DFT results

Compound  Case  Theory  Remark  TS energy relative to separated reactants [eV]  Activation energy Ea referenced to the adsorbed state [eV]  Adsorbed-product state energy with respect to the isolated reactants [eV]
a-TiO2 (4.1 OH/nm²)  reaction O-[C4H12NSi]* + TiCl4 → O-TiCl3* + [C4H12NSi]Cl* at a full inhibitor layer of bis(dimethylamino)dimethylsilane (bound by SiMe2(NMe2)2 + H* → SiC4H12N* + C2H7N; 2.0 per nm²), less one molecule per cell,, 1.46 nm² surface unit cell  optB88-vdW//r²SCAN+rVV10  not checked against measurements; one patch of a glass that a learned potential made  -0.09  0.99  -0.92